Simulation summary

## monoclinic Br$_{2}$HfSe$_{2}$ (space group C2/m, no. 12)
HSE06+D3(BJ) results
conduction-band effective mass: 0.46 m0

## trigonal GeI$_{6}$SbTl (space group P312, no. 149)
revTPSS results
conduction-band effective mass: 0.42 m0

## orthorhombic As$_{3}$In$_{5}$OS$_{2}$ (space group Pmm2, no. 25)
PBEsol results
remark: doubtful: the gap is so narrow that the bands may be inverted
conduction-band effective mass: 0.05 m0

## GaAlB2N4 (space group R3m)
LAK results
conduction-band effective mass: 0.43 m0

## trigonal HfS$_{3}$Se$_{5}$Zr$_{3}$ (space group P3m1, no. 156)
HSE06+D3(BJ) results
conduction-band effective mass: 0.50 m0

## cubic Br$_{6}$GeSr (space group Fm$\bar{3}$m, no. 225)
HISS results
conduction-band effective mass: 0.35 m0

## monoclinic Ba$_{2}$BrCl$_{3}$H$_{2}$ (space group Pm, no. 6)
r2SCAN results
remark: doubtful
conduction-band effective mass: 0.63 m0

## orthorhombic Co$_{2}$CsO$_{4}$Rb$_{3}$ (space group Amm2, no. 38)
r2SCAN results
conduction-band effective mass: 4.36 m0